{"compound": "Hf1 O8 Sn3", "space_group": "C222, no. 21", "method": "WC", "computed bandgap [eV]": 2.30}
{"compound": "Ba1 F6 Sn1", "space_group": "Fm-3m, no. 225", "system": "+1.6% biaxial strain in the (111) plane, other dimensions held", "method": "evGW@r2SCAN", "computed bandgap [eV]": 11.80}
{"compound": "P1 S4 Sc1", "space_group": "P-1, no. 2", "system": "-2.25% biaxial strain in the (001) plane", "method": "rMS-RPBEl", "computed bandgap [eV]": 2.11}
{"compound": "Ba2 Fe3 Ga1 O8", "space_group": "P3, no. 143", "method": "HSE", "remark": "not the ground state", "computed bandgap [eV]": 3.12}